At the r2SCAN on HSE06 geometries level, calcium incorporated on the aluminum sublattice next to scandium incorporated on the aluminum sublattice in aluminum nitride (AlN) (charge +1, spin 1, about Cs symmetry, nucleus: Sc with 4 N at 2.02 to 2.08 Å, part of the defect, 4.7 Å from the atom with the most spin) shows a net spin within the atom's Voronoi cell of 0.001 electrons.
According to r2SCAN on HSE06 geometries, La on Hf's site next to Y on Hf's site in HfZrO4 (Pc) (polar orthorhombic phase, Hf and Zr in alternate (001) planes, charge -1, spin 1/2, about C1 symmetry, nucleus: Hf with 7 O at 2.05 to 2.19 Å, 3.12 Å from the atom with the most spin) (remark: this charge is never the stable one) has a net spin within the atom's Voronoi cell of -0.006 electrons.
At the r2SCAN on HSE06 geometries level, B on C's site next to P on Si's site in 3C-SiC (F-43m) (3C polytype, charge +1, spin 1/2, about Cs symmetry, nucleus: Si with 3 C at 1.89 Å and 1 B at 1.95 Å, 1.95 Å from the atom with the most spin) (remark: probably depends on the cell's size) shows a net spin within the atom's Voronoi cell of -0.001 electrons.
According to PBEsol on HSE06 geometries, hafnium incorporated on the lanthanum sublattice next to a vacant oxygen site in A-type lanthana (charge -2, spin 3/2, on the O site with 4 La at a mean 2.39 Å, about C3v symmetry, nucleus: La with 6 O at 2.39 to 2.97 Å, with the most spin, mean of 3 alike) (remark: the ground state is unsure) has a net spin within the atom's Voronoi cell of 0.424 electrons.
At the HSE06 hybrid DFT level, aluminum incorporated on the germanium sublattice next to nitrogen incorporated on the oxygen sublattice in quartz-type germania (charge +1, spin 1/2, about C1 symmetry, nucleus: Ge with 4 O at 1.71 to 1.77 Å, 4.21 Å from the atom with the most spin) shows a net spin within the atom's Voronoi cell of 0.003 electrons, a s-projected spin magnetization within the atom's PAW sphere of 0.001 electrons and a site-projected net spin of p character (PAW sphere) of 0.003 electrons.
At the PBEsol on HSE06 geometries level, Li on Ga's site next to Ti on Ga's site in beta-Ga2O3 (C2/m) (charge 0, spin 1/2, on the Ga site with 4 O at a mean 1.84 Å and the Ga site with 6 O at a mean 2.00 Å, about C1 symmetry, nucleus: Ga with 4 O at 1.83 to 1.86 Å, 3.31 Å from the atom with the most spin) shows a net spin within the atom's Voronoi cell of -0.001 electrons.
At the PBEsol on HSE06 geometries level, N on O's site next to Zr on Si's site in α-quartz SiO2 (P3221) (charge +2, spin 1/2, about C1 symmetry, nucleus: Si with 4 O at 1.58 to 1.74 Å, 2.74 Å from the atom with the most spin) shows a net spin within the atom's Voronoi cell of 0.004 electrons.
At the HSE06 hybrid DFT level, sulfur incorporated on the oxygen sublattice next to copper in an interstitial position in monoclinic hafnia (P2$_{1}$/c, monoclinic) (charge 0, spin 1/2, on the O site with 3 Hf at a mean 2.08 Å, about C1 symmetry, nucleus: Hf with 7 O at 2.08 to 2.25 Å and 1 Cu at 2.84 Å, 2.84 Å from the atom with the most spin) (remark: this charge is never the stable one) shows a net spin within the atom's Voronoi cell of 0.085 electrons, a site-projected net spin of p character (PAW sphere) of 0.001 electrons and a d-projected spin magnetization within the atom's PAW sphere of 0.069 electrons.
At the HSE06 hybrid DFT level, nitrogen incorporated on the oxygen sublattice next to silicon incorporated on the aluminum sublattice in theta-aluminum oxide (C2/m, monoclinic) (charge +1, spin 1/2, on the Al site with 4 O at a mean 1.77 Å and the O site with 3 Al at a mean 1.79 Å, about C1 symmetry, nucleus: Si with 3 O at 1.64 to 1.67 Å and 1 N at 1.72 Å, part of the defect, 1.72 Å from the atom with the most spin) shows a net spin within the atom's Voronoi cell of 0.007 electrons, a s-projected spin magnetization within the atom's PAW sphere of -0.004 electrons, a site-projected net spin of p character (PAW sphere) of -0.006 electrons and a d-projected spin magnetization within the atom's PAW sphere of 0.008 electrons.
According to r2SCAN on HSE06 geometries, substitutional beryllium next to substitutional magnesium in cubic diamond (carbon) (charge 0, spin 1, about C3v symmetry, nucleus: C with 4 C at 1.53 to 1.54 Å, 2.39 Å from the atom with the most spin, mean of 6 alike) has a net spin within the atom's Voronoi cell of 0.035 electrons.
At the HSE06 hybrid DFT level, cobalt incorporated on the titanium sublattice in rutile titanium dioxide (P4$_{2}$/mnm, tetragonal) (charge -1, spin 2, about D2h symmetry, nucleus: Ti with 6 O at 1.94 to 1.99 Å, 3.55 Å from the atom with the most spin, mean of 4 alike) (remark: the ground state is unsure) shows a net spin within the atom's Voronoi cell of 0.008 electrons, a site-projected net spin of p character (PAW sphere) of 0.001 electrons and a d-projected spin magnetization within the atom's PAW sphere of 0.007 electrons.
At the r2SCAN on HSE06 geometries level, silicon incorporated on the gallium sublattice next to a vacant phosphorus site in gallium phosphide (GaP) (charge +1, spin 1/2, about Cs symmetry, nucleus: P with 1 Si at 2.29 Å and 3 Ga at 2.39 Å, 2.29 Å from the atom with the most spin) (remark: this charge is never the stable one) shows a net spin within the atom's Voronoi cell of 0.037 electrons.
At the DD-PBE0 on HSE06 geometries level, hafnium incorporated on the silicon sublattice next to a silicon-on-nitrogen antisite defect in beta-silicon nitride (charge -2, spin 1/2, on the N site with 3 Si at a mean 1.74 Å, about C1 symmetry, nucleus: Si with 3 N at 1.75 to 1.87 Å and 1 Si at 2.46 Å, 2.46 Å from the atom with the most spin) shows a net spin within the atom's Voronoi cell of 0.008 electrons.
At the PBEsol on HSE06 geometries level, F on O's site next to Ga on Zr's site in monoclinic ZrO2 (P21/c) (charge +1, spin 1/2, on the O site with 3 Zr at a mean 2.09 Å, about C1 symmetry, nucleus: Ga with 5 O at 1.90 to 2.12 Å, part of the defect, 2.12 Å from the atom with the most spin) (remark: a lower, rearranged state exists) shows a net spin within the atom's Voronoi cell of -0.007 electrons.
At the DD-PBE0 on HSE06 geometries level, nickel incorporated on the silicon sublattice in zinc-blende SiGe (F$\bar{4}$3m, cubic) (an ordered alloy, charge -2, spin 1, about C3v symmetry, nucleus: Ni with 4 Ge at 2.33 Å, part of the defect and with the most spin) shows a net spin within the atom's Voronoi cell of 0.965 electrons.
According to PBEsol on HSE06 geometries, substitutional platinum in germanium (Ge) (at the measured lattice, charge +1, spin 1/2, about C3v symmetry, nucleus: Pt with 4 Ge at 2.41 Å, part of the defect and with the most spin) (remark: sensitive to the k-mesh) has a net spin within the atom's Voronoi cell of 0.199 electrons.
At the PBEsol on HSE06 geometries level, substitutional sulfur next to substitutional sulfur in silicon (Si) (charge +1, spin 1/2, about D3d symmetry, nucleus: Si with 4 Si at 2.35 to 2.36 Å, 4.47 Å from the atom with the most spin, mean of 6 alike) (remark: probably depends on the cell's size; sensitive to the k-mesh) shows a net spin within the atom's Voronoi cell of 0.002 electrons.
According to HSE06 hybrid DFT, nitrogen incorporated on the oxygen sublattice next to a vacant oxygen site in cubic yttria (Ia$\bar{3}$, cubic) (charge 0, spin 1/2, about C1 symmetry, nucleus: Y with 4 O at 2.20 to 2.34 Å and 1 N at 2.25 Å, 4.25 Å from the atom with the most spin) has a net spin within the atom's Voronoi cell of 0.165 electrons, a s-projected spin magnetization within the atom's PAW sphere of 0.007 electrons, a site-projected net spin of p character (PAW sphere) of 0.023 electrons, a d-projected spin magnetization within the atom's PAW sphere of 0.041 electrons and a f-orbital spin population in the atom's PAW sphere of 0.002 electrons.
At the PBEsol on HSE06 geometries level, lanthanum incorporated on the hafnium sublattice in zircon-type hafnium silicate (charge +1, spin 1, about C1 symmetry, nucleus: La with 8 O at 2.31 to 2.46 Å, part of the defect, 4.84 Å from the atom with the most spin) (remark: the defect's images may have set the spin's place) shows a net spin within the atom's Voronoi cell of 0.015 electrons.
At the r2SCAN on HSE06 geometries level, S on P's site next to a vacancy of P in zinc-blende InP (F-43m) (charge +1, spin 1/2, about C1 symmetry, nucleus: In with 2 P at 2.63 to 2.71 Å and 2 In at 3.22 to 3.23 Å, 3.22 Å from the atom with the most spin) (remark: this charge is never the stable one) shows a net spin within the atom's Voronoi cell of 0.141 electrons.
At the PBEsol on HSE06 geometries level, Ga on As's site next to Ga on As's site in zinc-blende GaAs (F-43m) (charge -1, spin 1/2, about C1 symmetry, nucleus: Ga with 3 As at 2.45 to 2.53 Å and 1 Ga at 2.54 Å, 2.54 Å from the atom with the most spin) (remark: sensitive to the k-mesh) shows a net spin within the atom's Voronoi cell of 0.034 electrons.
At the r2SCAN on HSE06 geometries level, lanthanum incorporated on the zirconium sublattice next to lanthanum incorporated on the zirconium sublattice in zircon (ZrSiO$_{4}$) (charge +2, spin 2, about C2 symmetry, nucleus: Si with 4 O at 1.60 to 1.65 Å, 1.65 Å from the atom with the most spin, mean of 2 alike) (remark: the defect's images may have set the spin's place) shows a net spin within the atom's Voronoi cell of -0.011 electrons.